Simulation summary

r2SCAN meta-GGA predicts that La1 Ni1 Sn1 (space group #62) has a plasma frequency of 2.64 eV, a Fermi velocity v_F (rms) of 3.00 ×10⁵ m/s, a product of resistivity and mean free path of 23.0 ×10⁻¹⁶ Ω m², a smallest principal plasma frequency of 2.18 eV, a largest principal value of ω_p of 2.85 eV and a ρ × λ (best axis) of 18.8 ×10⁻¹⁶ Ω m².
r2SCAN meta-GGA predicts that Ni6 P4 Sc1 (space group #187) has a plasma frequency of 3.30 eV, a Fermi velocity v_F (rms) of 3.62 ×10⁵ m/s, a product of resistivity and mean free path of 17.2 ×10⁻¹⁶ Ω m², a smallest principal plasma frequency of 2.99 eV, a largest principal value of ω_p of 3.84 eV and a ρ × λ (best axis) of 13.0 ×10⁻¹⁶ Ω m².
r2SCAN meta-GGA predicts that Pd1 Pt4 Ti1 (space group #65) has a plasma frequency of 4.59 eV, a Fermi velocity v_F (rms) of 4.15 ×10⁵ m/s, a product of resistivity and mean free path of 11.0 ×10⁻¹⁶ Ω m², a smallest principal plasma frequency of 3.57 eV, a largest principal value of ω_p of 5.10 eV and a ρ × λ (best axis) of 9.30 ×10⁻¹⁶ Ω m².
r2SCAN meta-GGA predicts that La2 Ru1 Zn2 (space group #12) has a plasma frequency of 2.73 eV, a Fermi velocity v_F (rms) of 3.20 ×10⁵ m/s, a product of resistivity and mean free path of 23.0 ×10⁻¹⁶ Ω m², a smallest principal plasma frequency of 2.18 eV, a largest principal value of ω_p of 3.16 eV and a ρ × λ (best axis) of 18.0 ×10⁻¹⁶ Ω m².
r2SCAN meta-GGA gives Al3 Co2 Rh1 (space group #123) a plasma frequency of 4.05 eV, a Fermi velocity v_F (rms) of 6.01 ×10⁵ m/s, a product of resistivity and mean free path of 19.2 ×10⁻¹⁶ Ω m², a smallest principal plasma frequency of 3.13 eV, a largest principal value of ω_p of 4.44 eV and a ρ × λ (best axis) of 15.2 ×10⁻¹⁶ Ω m².
r2SCAN meta-GGA gives Cd1 Rh2 Ti1 (space group #123) a plasma frequency of 2.29 eV, a Fermi velocity v_F (rms) of 4.35 ×10⁵ m/s, a product of resistivity and mean free path of 46.3 ×10⁻¹⁶ Ω m², a smallest principal plasma frequency of 1.41 eV, a largest principal value of ω_p of 2.62 eV and a ρ × λ (best axis) of 35.6 ×10⁻¹⁶ Ω m².
r2SCAN meta-GGA predicts that Au2 Mg5 (space group #15) has a plasma frequency of 4.73 eV, a Fermi velocity v_F (rms) of 7.63 ×10⁵ m/s, a product of resistivity and mean free path of 18.0 ×10⁻¹⁶ Ω m², a smallest principal plasma frequency of 4.20 eV, a largest principal value of ω_p of 5.44 eV and a ρ × λ (best axis) of 14.5 ×10⁻¹⁶ Ω m².
r2SCAN meta-GGA gives Zr4RhSi (space group I422) a plasma frequency of 2.62 eV, a Fermi velocity v_F (rms) of 2.68 ×10⁵ m/s, a product of resistivity and mean free path of 21.2 ×10⁻¹⁶ Ω m², a smallest principal plasma frequency of 1.79 eV, a largest principal value of ω_p of 3.76 eV and a ρ × λ (best axis) of 11.4 ×10⁻¹⁶ Ω m².